{"formula": "orthorhombic Ti2ZrN3", "sg": "Immm, #71", "case": "+1% biaxial strain in the (010) plane, other dimensions held", "xc": "AM05", "density of states within about 0.2 eV of the Fermi level [states/eV per atom]": 0.425}